Calculated properties

When Caᵢ⁰ in Zn₃MgCa₂ (#166) (supercell size: 24 atoms) is calculated with DFT-r2SCAN, the largest shift of a host atom is 1.550 Å.
When Pd₂PtY₃Mg₃ (101̄0) (#189) (19.0 Å slab) is calculated with DFT-PBEsol, the work function is 3.19 eV.